First-principles data

Crystal	Space group	Theory	Remark	Alloy formation enthalpy from the P4/mmm parent compounds Hf2TiRu and Hf2TiOs [meV per atom]
Hf8Ti4Os3Ru	I4/mmm	DFT (PBEsol)	doubtful: the cell and its end members may not have kept one structure	-0.697